Calculated properties

Crystal  System  Theory  Remark  Result
clean Cu(111)  triisobutylaluminium adsorbed, 1.48 nm² cell  rev-vdW-DF2//r2SCAN+rVV10  this method missed its lab check on desorption  molecular adsorption energy (negative if bound) -1.35 eV
non-crystalline HfO$_2$ with 6.7 surface OH groups per square nanometer  reaction O-H* + HfCl4 → O-HfCl3* + HCl at a full inhibitor layer of CF3C2H4SH (bound by CF3C2H4SH + OH* → C3H4SF3* + H2O; 3.3 per nm²), 1.19 nm² cell  rev-vdW-DF2//r2SCAN+rVV10  not checked against measurements; one patch of a glass that a learned potential made  reaction energy (from the separated reactants to the adsorbed products) -0.47 eV
non-crystalline SiO$_2$ with 4.1 surface OH groups per square nanometer  reaction [C8H17O3P]H* + MoO2Cl2 → [C8H17O3P]MoO2Cl* + HCl at a full inhibitor layer of octylphosphonic acid (bound by OctPO3H2 + OH* → PC8H18O3* + H2O; 4.1 per nm²), 1.45 nm² cell, gas at 10 Pa  transition-state theory on optB88-vdW//r2SCAN+rVV10  not checked against measurements; a chelated product may be lower; one patch of a glass that a learned potential made; the separated products may be too high; the slab has a lower form; with estimated vibrations  Arrhenius activation energy of desorption of the gaseous product (400 °C) 0.67 eV; log10 of the rate constant of desorption of the gaseous product in s⁻¹ (400 °C) 10.9
product state of O-H* + Ru(cymene)(chd) → O-Ru(cymene)(chd·H)* on amorphous Ta$_2$O$_5$ with 4.7 OH per nm²  reaction Ru(cymene)(chd·H)* + H2 → RuH(cymene)* + chd·H2, 1.27 nm² cell  ωB97M-V//r2SCAN+rVV10  not checked against measurements; one patch of a glass that a learned potential made; other bonds change too; the slab has a lower form  reaction energy (from the separated reactants to the adsorbed products) 0.47 eV; reaction energy (from the separated reactants to the separated products) 0.53 eV; desorption energy of the gaseous product 0.06 eV